Computed values

With rev-vdW-DF2, we obtain for inward hopping of S at the Ru (10-11) facet (1.5 S atoms/nm², from its most stable site on the surface to that 2.15 to 4.3 Å deep) (remark: not checked against measurements; the saddle leads to a state with a displaced host atom) an overall electronic energy barrier (w/o ZPVE) of 6.05 eV, a barrier zero-point correction ΔZPE of -0.01 eV and an attempt frequency at 300 °C of 3.7e+12 s⁻¹. With HSE06-D3(BJ)//r2SCAN+rVV10, we obtain for the etch step (*O)SiF3 + HF(g) + NH3(g) → *OH + NH3(g) + SiF4(g) (HF breaking the last Si-O back bond, with NH3 as the proton's relay; once the site has reacted with 2 HF) on α-cristobalite SiO2(101) with 4.9 × 10¹⁴ NH2 cm⁻² (1.63 nm² cell) (remark: r2SCAN+rVV10 missed its lab check on barriers; a better way to the gas may need less; the surface is metastable, as it has a lower form) an overall reaction barrier, taken as the greatest climb from any state to a later one on the energy profile including desorption of 1.76 eV. Calculations on the reaction O-H* + SiCl4 → O-SiCl3* + HCl (first ligand exchange) on hydroxylated wurtzite ZnO(0001) bearing 5.6 bridging OH groups per nm² (1.08 nm² cell) with RPBE//r2SCAN+rVV10 (remark: r2SCAN+rVV10 missed its lab check on barriers; other bonds change too; the polar slab has an unscreened field; the saddle covers only part of the step) yield an overall barrier for reaction and desorption, taken as the largest uphill energy difference from any earlier to any later state of 0.76 eV. With rev-vdW-DF2//r2SCAN+rVV10, we obtain for the reaction O-H* + Ti(NMe2)4 → O-Ti(NMe2)3* + HNMe2 (first ligand exchange) on hydroxylated monoclinic ZrO2(001), with 7.5 bridging OH per nm² (1.07 nm² cell) (remark: r2SCAN+rVV10 missed its lab check on barriers; no saddle was found; the barrier from the intact adsorbed state is unknown; the path ends above the lowest product, and the step's own rise may be far lower) an overall barrier for reaction and desorption, taken as the largest uphill energy difference from any earlier to any later state of 0.35 eV. Calculations on the ligand transfer F* + SiCl3(CH3) → Cl* + SiFCl2(CH3), which hands Cl to a top Hf atom (originally bonded to 6 F) on (100) facet of HfF4 (1.52 nm² cell) with HSE06-D3(BJ)//r2SCAN+rVV10 (remark: r2SCAN+rVV10 missed its lab check on barriers; a more strongly bound state lies off this path) yield an effective barrier including desorption, defined as the largest rise from any state to a later state of 0.85 eV. With RPBE//r2SCAN+rVV10, we obtain for the reaction O-H* + Zr(NMe2)4 → O-Zr(NMe2)3* + HNMe2 (first ligand exchange) on amorphous HfO2 with an areal OH density of 6.7 groups/nm² (1.19 nm² cell) (remark: r2SCAN+rVV10 missed its lab check on barriers; no saddle was found; one patch of a glass that a learned potential made; the barrier from the intact adsorbed state is unknown) an energetic span of the reaction path, desorption included (largest rise from any state to a later one) of 0.00 eV. Calculations on inward diffusion of F at the Si-terminated tetragonal MoSi2(112) surface (the most weakly bound atom of an adsorbed layer of 9.7 F atoms/nm² (8 per cell), with the others left on the surface, from its most stable site on the surface to that up to 2.15 Å deep) with r2SCAN+rVV10 on rescaled rev-vdW-DF2 geometries (remark: not checked against measurements; a whole plane shifted sideways, so it may depend on the slab's size; a lower route may have been missed) yield an overall electronic energy barrier (w/o ZPVE) of 6.48 eV. With r2SCAN+rVV10, we obtain for the reaction O-H* + SiH3(NiPr2) → O-SiH3* + HNiPr2 (first ligand exchange) on bixbyite-structure In2O3(111) surface hydroxylated with 3.4 bridge-bonded OH per nm² (1.78 nm² cell) (remark: this method missed its lab check on barriers; a barrierless path may exist; a lower path may exist; the path ends above the lowest product, and the step's own rise may be far lower; the saddle may be that of another motion) an energetic span of the reaction path, desorption included (largest rise from any state to a later one) of 1.27 eV. With rev-vdW-DF2//r2SCAN+rVV10, we obtain for the ligand transfer F* + SiHCl(CH3)2 → Cl* + SiHF(CH3)2, which hands Cl to a top Ga atom (originally bonded to 6 F) on GaF3(01-12) (6-fold coordinated site) (2.01 nm² cell) (remark: r2SCAN+rVV10 missed its lab check on barriers; a lower path may exist; a more strongly bound state lies off this path) an effective barrier including desorption, defined as the largest rise from any state to a later state of 1.08 eV. Calculations on diffusion of subsurface F toward the Rh(100) surface (1.7 F atoms/nm², from its most stable site 2.15 to 4.3 Å deep to that on the surface) with r2SCAN+rVV10 on rescaled rev-vdW-DF2 geometries (remark: not checked against measurements; the saddle leads to a state with a displaced host atom) yield an overall electronic energy barrier (w/o ZPVE) of 0.03 eV. Calculations on outward diffusion of H at the ferromagnetic Ni(111) surface (the most weakly bound atom of an adsorbed layer of 14.7 H atoms/nm² (7 per cell), with the others left on the surface, from its most stable site 2.15 to 4.3 Å deep to that up to 2.15 Å deep) with BEEF-vdW on rescaled rev-vdW-DF2 geometries (remark: not checked against measurements) yield an overall electronic energy barrier (w/o ZPVE) of 0.42 eV. Calculations on inward hopping of H at the Al termination of NiAl(100) (the most weakly bound atom of an adsorbed layer of 10.6 H atoms/nm² (7 per cell), with the others left on the surface, from its most stable site on the surface to that up to 2.15 Å deep) with rev-vdW-DF2 (remark: not checked against measurements) yield an overall electronic energy barrier (w/o ZPVE) of 0.70 eV, a barrier zero-point correction ΔZPE of 0.02 eV and an attempt frequency at 300 °C of 5.1e+12 s⁻¹. With RPBE on rescaled rev-vdW-DF2 geometries, we obtain for inward hopping of N at the Si termination of IrSi(011) (axes b < a < c, the most weakly bound atom of an adsorbed layer of 5.1 N atoms/nm² (4 per cell), with the others left on the surface, from its most stable site up to 2.15 Å deep to that 2.15 to 4.3 Å deep) (remark: not checked against measurements; the layer reconstructs the surface, and other reconstructions may be lower; a whole plane shifted sideways, so it may depend on the slab's size; metastable, as a structure with another adatom moved lies lower) an overall electronic energy barrier (w/o ZPVE) of 1.60 eV. With rev-vdW-DF2, we obtain for outward diffusion of N at the Sc-terminated ScSi(010) surface (axes c < a < b, 1.7 N atoms/nm², from its most stable site 2.15 to 4.3 Å deep to that up to 2.15 Å deep) (remark: not checked against measurements; run without spin, though it may be magnetic) an overall electronic energy barrier (w/o ZPVE) of 1.10 eV, a barrier zero-point correction ΔZPE of -0.02 eV and an attempt frequency at 300 °C of 6e+12 s⁻¹. Calculations on the ligand transfer Cl* + Zn(C2H5)2 → C2H5* + ZnCl(C2H5), which hands C2H5 to a top Mg atom (originally bonded to 5 Cl) on (10-14) facet of MgCl2 (1.56 nm² cell) with RPBE//r2SCAN+rVV10 (remark: r2SCAN+rVV10 missed its lab check on barriers; a lower path may exist; the product has a lower form; the saddle may be that of another motion) yield an effective barrier including desorption, defined as the largest rise from any state to a later state of 1.77 eV. Calculations on the ligand transfer F* + SiCl3(CH3) → Cl* + SiFCl2(CH3), which hands Cl to a top In atom (originally bonded to 6 F) on (01-12) facet of InF3 (1.17 nm² cell) with rev-vdW-DF2//r2SCAN+rVV10 (remark: r2SCAN+rVV10 missed its lab check on barriers; a more strongly bound state lies off this path) yield an effective barrier including desorption, defined as the largest rise from any state to a later state of 0.31 eV.